- individual Cr atom on the (100) surface of Cu: RPBE (remark: the same calculation in r2SCAN+rVV10 missed its lab check on metal adatoms) atomic adsorption energy with respect to the isolated atom (negative means binding) -1.964 eV
- individual P atom on the (0001) surface of Ru: r2SCAN+rVV10 (remark: not checked against measurements) atomic adsorption energy with respect to the isolated atom (negative means binding) -5.797 eV
- Ag/Au(111) (single adatom, 3% biaxial tensile strain): r2SCAN+rVV10 (remark: this method missed its lab check on metal adatoms) atomic adsorption energy with respect to the isolated atom (negative means binding) -2.654 eV
- single Pt adatom on Pt(111) at +1.5% biaxial strain: r2SCAN+rVV10 (remark: this method missed its lab check on metal adatoms; the slab's magnetism may be an artefact) atomic adsorption energy with respect to the isolated atom (negative means binding) -4.975 eV